* Al7P2As3Sb2 (space group R3m), neutral V(As) defect (site 3 of 3), 56-site supercell: HSE06 (remark: doubtful) net spin moment of the cell 0.500 μB, largest spin moment on one atom 0.024 μB
* Hf3ZnO (space group Cmcm), In(Zn) defect, 1-in-6 replacement: HSE06 substitution energy 0.3 eV
* TiMoN(100) (space group P4/nmm), d_slab = 7.6 Å: LDA (remark: doubtful: it includes the strain energy of another functional's geometry) surface energy 3.0 J/m²
* hexagonal YGaO3 (space group P63cm), Re substituting for Ga, 1 in 6: r2SCAN (remark: doubtful) largest spin moment on one atom 2.063 μB
* Nb7Ru (space group I4/mmm): PET-OMat-S (machine-learned potential) shear modulus (Hill average) 38.88 GPa, Young's modulus (Hill average) 109.2 GPa, elastic constant C11 237.2 GPa, elastic constant C12 189.3 GPa, elastic constant C13 141.7 GPa, elastic constant C33 279.9 GPa
* CoZnO2 (space group Pc), neutral Co(Zn) defect, 32-atom host supercell, chemical potentials taken from the elemental phases: HSE06 (remark: doubtful: it includes the strain energy of another functional's geometry) formation energy 0.0 eV
* kusachiite (copper bismuth oxide), Zn(Bi) defect, 1-in-8 replacement: AM05 (remark: not the ground state) calculated widest gap near the Fermi level 1.190 eV, calculated gap between filled and empty levels 0.000 eV [experimental value: Bi2CuO4 (P4/ncc): band gap = 1.8 eV (p-type)]
* CaSn2S5(110) (space group P-1), d_slab = 7.7 Å: OFR2 ionization potential 6.2 eV